First-principles data

orthorhombic Rh₂SrB₂ (space group Fddd, orthorhombic) by r2SCAN meta-GGA -> ΔE_f -0.65 eV/atom